DFT results

| Formula | Symmetry | Theory | Density of states within about 0.2 eV of the Fermi energy [states/eV per atom] |
|---|---|---|---|
| rhombohedral Rh3Sn4 | R-3m, no. 166 | HSEsol | 0.606 |